According to vdW-DF2, Al<sub>2</sub>B<sub>5</sub>N<sub>7</sub> (R3m) has a calculated largest energy gap near the Fermi level of 3.573 eV and a calculated energy of the lowest unoccupied state relative to the highest occupied state of 3.573 eV.

According to HSE06, a Li<sub>i</sub><sup>0</sup> center in InGa<sub>2</sub>AlAs<sub>4</sub> (I-42m) (32-atom cell) has a calculated largest energy gap near the Fermi level of 1.314 eV and a calculated energy of the lowest unoccupied state relative to the highest occupied state of 0.000 eV.

At the HSE06 level, a C<sub>N</sub> center (site 3 of 7) in Sc<sub>4</sub>In<sub>3</sub>N<sub>7</sub> (Imm2) (1 in 14) shows a calculated largest energy gap near the Fermi level of 1.461 eV and a calculated energy of the lowest unoccupied state relative to the highest occupied state of 0.000 eV.

According to MN12-SX, InGa<sub>5</sub>Al<sub>2</sub>As<sub>8</sub> (R3m) has a calculated largest energy gap near the Fermi level of 0.881 eV and a calculated energy of the lowest unoccupied state relative to the highest occupied state of 0.881 eV.

At the HSE06 level, Tl3SeI (P63/mmc) shows a calculated largest energy gap near the Fermi level of 1.605 eV and a calculated energy of the lowest unoccupied state relative to the highest occupied state of 1.605 eV.

According to PBEsol0, CsBiO<sub>2</sub> (C2/c) has a calculated largest energy gap near the Fermi level of 4.061 eV and a calculated energy of the lowest unoccupied state relative to the highest occupied state of 4.061 eV.

According to HSE06, CrAlF6 (R-3) has a calculated largest energy gap near the Fermi level of 5.628 eV, a calculated energy of the lowest unoccupied state relative to the highest occupied state of 5.628 eV and a largest on-site spin moment of 2.584 μ_B.

According to LDA, Ca substituting for Mg in MgSc2MnO6 (R-3) (1 in 4) has a calculated largest energy gap near the Fermi level of 1.761 eV and a calculated energy of the lowest unoccupied state relative to the highest occupied state of 1.761 eV.

According to HSE12, a V<sub>Se</sub><sup>0</sup> center (site 2 of 4) in Hg<sub>2</sub>Zn<sub>5</sub>Se<sub>7</sub> (Imm2) (28-atom cell) has a calculated largest energy gap near the Fermi level of 1.840 eV and a calculated energy of the lowest unoccupied state relative to the highest occupied state of 1.840 eV.

At the TPSSh level, an As<sub>P</sub><sup>0</sup> center in In<sub>2</sub>AlPAs<sub>2</sub> (I-4m2) (30-atom cell) shows a calculated largest energy gap near the Fermi level of 1.308 eV and a calculated energy of the lowest unoccupied state relative to the highest occupied state of 1.308 eV.

At the r2SCAN+D3(BJ) level, Ba<sub>3</sub>SrNb<sub>2</sub>O<sub>9</sub> (P-3m1) shows a calculated largest energy gap near the Fermi level of 3.465 eV and a calculated energy of the lowest unoccupied state relative to the highest occupied state of 3.465 eV.

At the r2SCAN+D3(BJ) level, Bi substituting for Te (BiTe) (site 4 of 4) in Hf1 Sn1 Te4 (#36) (1 in 24) shows a calculated largest energy gap near the Fermi level of 0.255 eV and a calculated energy of the lowest unoccupied state relative to the highest occupied state of 0.000 eV.